r2SCAN+rVV10 on rescaled rev-vdW-DF2 geometries gives atomic oxygen adsorbed on the Al–Ni-terminated (110) surface of NiAl (1.4 O atoms per nm², energetically preferred site) (remark: the same calculation in rev-vdW-DF2 missed its lab check on pure metals) a ΔE_ads for H2O(g) + * → O* + H2(g) (negative if exothermic) of -0.86 eV.
RPBE-D3//r2SCAN+rVV10 gives AlMe2Cl adsorbed on α-cristobalite SiO2(101) with 4.9 OCH3 per nm² (associative (non-dissociative) adsorption at 0.61 nm⁻²) (remark: not checked against measurements; distant slab atoms move, so it may depend on the cell's size; at best metastable, as a reacted form is lower in r2SCAN+rVV10) an adsorption energy referenced to ½ [Me2AlCl]2 of -0.36 eV.